Computed values

In the lab, WSe2 (P63/mmc) shows a band gap of 1.2 eV (layer-type). We ran HSE06 on 2H-WSe2 and found that its calculated band gap is 1.45 eV.